crystal	system	theory	remark	⁷¹Ga quadrupolar coupling constant C_Q [MHz]	asymmetry parameter η of the electric field gradient tensor
amorphous InGaZnO4 generated with a cooling rate of 270 K/ps	Ga atom (neighbours O at 1.84, 1.90 and 1.92 Å; H at 1.61 Å; nearest metal Zn at 3.08 Å; 1.62 Å from the defect) at an O vacancy holding two H (charge 0; as two H on metals; the missing O was bonded to 2 Ga and 1 Zn; nearest metals Zn at 1.8 Å, Ga at 2.0 Å, Ga at 2.2 Å, In at 3.6 Å and Zn at 3.7 Å)	r²SCAN	such values missed their lab check; a learned potential made the glass; includes a lasting rearrangement of the glass	34.2	0.11